Crystal; Space group; Case; Functional; Remark; Result
BiKSr(10-10) surface; P6_3/mmc; 10.2-Å-thick slab; r²SCAN; -; "mean distance to the nearest neighbour 3.337 Å; distance between the film's outermost nuclei 8.590 Å; shortest distance between two atoms 3.306 Å"
ordered Hg0.2Zn0.8Se0.4Te0.6(11-20) surface; R3m; 4.2-Å-thick slab; HSE; -; "mean distance to the nearest neighbour 2.509 Å; distance between the film's outermost nuclei 3.150 Å; shortest distance between two atoms 2.382 Å"
BiIrTh; -; (110)-oriented slab, t ≈ 7 Å, outermost Th atoms replaced with La; GGA-PBEsol; -; "mean distance to the nearest neighbour 2.783 Å; height between the outermost atoms 5.006 Å; distance from a replaced site to the nearest atom of the rest of the film 2.891 Å"
GaInLaY(1 1 0) surface; F-43m; 5.3-Å-thick slab; r²SCAN; -; "mean distance to the nearest neighbour 3.184 Å; distance between the film's outermost nuclei 3.479 Å; shortest distance between two atoms 3.122 Å"
AsCaLi(1 0 0) surface; P4/nmm; 10.5-Å-thick slab; HSE; -; "mean distance to the nearest neighbour 2.677 Å; distance between the film's outermost nuclei 10.60 Å; shortest distance between two atoms 2.389 Å"
TaTiW2(1 1 0) surface; F-43m; 11.2-Å-thick slab; r²SCAN; -; "mean distance to the nearest neighbour 2.695 Å; distance between the film's outermost nuclei 9.099 Å; shortest distance between two atoms 2.637 Å"
Co2SiZn; -; (110)-oriented slab, thickness ≈ 11 Å, indices referred to the ordered cell, Fe substituted for the outermost Co; GGA-PBEsol; -; "mean distance to the nearest neighbour 2.366 Å; height between the outermost atoms 9.837 Å; distance from a replaced site to the nearest atom of the rest of the film 2.322 Å"
Bi2GaHf3Zr3(10-10) surface; P-62m; 13.2-Å-thick slab; r²SCAN; -; "mean distance to the nearest neighbour 2.836 Å; distance between the film's outermost nuclei 11.32 Å; shortest distance between two atoms 2.673 Å"
YbOBr; P4/nmm; sheet, 1 layer; r²SCAN+D3(BJ); doubtful; "mean distance to the nearest neighbour 2.502 Å; height between the outermost atoms 5.629 Å"
F2O4Pb2S(0 0 1) surface; C2/c; 12.3-Å-thick slab; HSE; -; "mean distance to the nearest neighbour 1.882 Å; distance between the film's outermost nuclei 10.66 Å; shortest distance between two atoms 1.466 Å"
PdCu3; P63/mmc; (0001) surface, 8.4 Å film; r²SCAN; -; "mean distance to the nearest neighbour 2.560 Å; distance between the film's outermost nuclei 6.300 Å; shortest distance between two atoms 2.546 Å"
Mn5Nb4Zr(1 1 0) surface; P4/mmm; 8.6-Å-thick slab; GGA-PBEsol; -; "mean distance to the nearest neighbour 2.564 Å; distance between the film's outermost nuclei 6.929 Å; shortest distance between two atoms 2.493 Å"
Nb2O6Ta(0 0 1) surface; P4_2/mnm; 13.1-Å-thick slab; r²SCAN; -; "mean distance to the nearest neighbour 1.995 Å; distance between the film's outermost nuclei 11.67 Å; shortest distance between two atoms 1.942 Å"
BFeIr; -; (100)-oriented slab, thickness ≈ 8 Å, indices referred to the ordered cell, Mn substituted for the outermost Fe; GGA-PBEsol; -; "mean distance to the nearest neighbour 2.073 Å; height between the outermost atoms 7.300 Å; distance from a replaced site to the nearest atom of the rest of the film 2.260 Å"
Ag5Mg4Sn(1 1 0) surface; P4/mmm; 9.6-Å-thick slab; r²SCAN; -; "mean distance to the nearest neighbour 2.830 Å; distance between the film's outermost nuclei 7.645 Å; shortest distance between two atoms 2.780 Å"
Ti2NbZn; I4/mmm; (100) surface, 5.9 Å film; r²SCAN; -; "mean distance to the nearest neighbour 2.740 Å; distance between the film's outermost nuclei 3.906 Å; shortest distance between two atoms 2.710 Å"
ordered Hf0.75Ti0.25S0.75Se1.25; Pm; ultrathin sheet, 1L; r²SCAN+D3(BJ); -; "mean distance to the nearest neighbour 2.552 Å; height between the outermost atoms 3.315 Å; lattice constant a 3.670 Å; lattice constant b 12.67 Å"
Mg2In5Bi; Pbam; (100) surface, 16.9 Å film; GGA-PBEsol; -; "mean distance to the nearest neighbour 3.083 Å; distance between the film's outermost nuclei 15.42 Å; shortest distance between two atoms 2.965 Å"
CoPtZr4(1 0 1) surface; P4/mcc; 4.1-Å-thick slab; r²SCAN; -; "mean distance to the nearest neighbour 2.520 Å; distance between the film's outermost nuclei 2.629 Å; shortest distance between two atoms 2.339 Å"
BaCF(0 1 0) surface; C2/m; 8.7-Å-thick slab; HSE; -; "mean distance to the nearest neighbour 2.112 Å; distance between the film's outermost nuclei 6.448 Å; shortest distance between two atoms 1.249 Å"
As2YbZn2(11-20) surface; P-3m1; 4.1-Å-thick slab; r²SCAN; -; "mean distance to the nearest neighbour 2.538 Å; distance between the film's outermost nuclei 2.407 Å; shortest distance between two atoms 2.454 Å"
CaN6Y3Zr2(1 0 0) surface; C2/m; 14.2-Å-thick slab; r²SCAN; -; "mean distance to the nearest neighbour 2.291 Å; distance between the film's outermost nuclei 11.97 Å; shortest distance between two atoms 2.054 Å"
Ti6AuAs2; P-62m; (10-10) surface, 18.2 Å film; r²SCAN; -; "mean distance to the nearest neighbour 2.620 Å; distance between the film's outermost nuclei 16.55 Å; shortest distance between two atoms 2.564 Å"
Ga3MgNi4(10-10) surface; R-3m; 4.7-Å-thick slab; r²SCAN; -; "mean distance to the nearest neighbour 2.364 Å; shortest distance between two atoms 2.259 Å"
MnP-type PtGe; Pnma; (110) surface, 6.2 Å film; r²SCAN; -; "mean distance to the nearest neighbour 2.433 Å; distance between the film's outermost nuclei 5.766 Å; shortest distance between two atoms 2.403 Å"
Ba2AgAuAs2; P-6m2; (11-20) surface, 4.5 Å film; r²SCAN; -; "mean distance to the nearest neighbour 2.738 Å; distance between the film's outermost nuclei 2.486 Å; shortest distance between two atoms 2.506 Å"
CaClFeO2(1 0 0) surface; C2/m; 18.7-Å-thick slab; r²SCAN; not the ground state; "mean distance to the nearest neighbour 2.141 Å; distance between the film's outermost nuclei 18.62 Å; shortest distance between two atoms 1.732 Å"
Cd6S5Te(1 0 0) surface; C2; 12.6-Å-thick slab; r²SCAN; -; "mean distance to the nearest neighbour 2.528 Å; distance between the film's outermost nuclei 10.90 Å; shortest distance between two atoms 2.465 Å"
CuSc3(0 1 0) surface; Immm; 4.8-Å-thick slab; r²SCAN; -; "mean distance to the nearest neighbour 2.647 Å; distance between the film's outermost nuclei 2.491 Å; shortest distance between two atoms 2.543 Å"
HgYb(1 1 0) surface; Pm-3m; 7.8-Å-thick slab; r²SCAN; -; "mean distance to the nearest neighbour 3.177 Å; distance between the film's outermost nuclei 5.238 Å; shortest distance between two atoms 3.147 Å"
Na3VBr6; C2; (100) surface, 10.1 Å film; r²SCAN; -; "mean distance to the nearest neighbour 2.639 Å; shortest distance between two atoms 2.433 Å"
Au2Ge2Sr3(0 0 1) surface; C2/m; 7.2-Å-thick slab; r²SCAN; -; "mean distance to the nearest neighbour 2.809 Å; distance between the film's outermost nuclei 5.428 Å; shortest distance between two atoms 2.440 Å"